First-principles data

With DFT (PBEsol), we obtain for a (001)-oriented TiGeO4 surface [P-421m, tetragonal] (11.8 Å thick film) an ionisation energy of 5.91 eV.

Calculations on BaPt5 [P6/mmm, hexagonal] with vdW-DF (remark: doubtful: the average over energy may be far from the value at the Fermi level itself, and can even change the other way) yield an electronic density of states near the Fermi level (within about 0.4 eV) of 0.736 states/eV per atom.

Calculations on a (001)-oriented rutile-type VF2 surface (8.2 Å thick film) with DFT (PBE) yield a work function of 2.56 eV.

With DFT (PBE), we obtain for the (001) surface of MgMnGe [P4/nmm] (12.9 Å film) a magnetic moment per atom of 0.67 μB/atom.

Calculations on a neutral tin-site vacancy (next to 1 Si and 3 Sn) in Sn2GeSi [R3m, rhombohedral] (vs. pure elements, 28 atoms/cell) with r2SCAN meta-GGA (remark: doubtful: it includes the strain energy of another functional's geometry) yield an E_form of 1.10 eV.

With DFT-LDA, we obtain for a 2D sheet of ScInSe3 [P3m1, trigonal] (3L) a theoretical band gap E_g of 0.00 eV.

Calculations on Ca2MgPtPd [Imm2, orthorhombic] with DFT (PBE) yield an electronic density of states near the Fermi level (within about 0.2 eV) of 0.425 states/eV per atom.

With rigid-ion Morse (force field), we obtain for BaSr3O4 [Pm-3m] a Γ-point frequency of the computational cell's topmost phonon branch of 443.4 cm^-1 and a formation energy referenced to the Fm-3m phases of BaO and SrO of 31.22 meV/atom.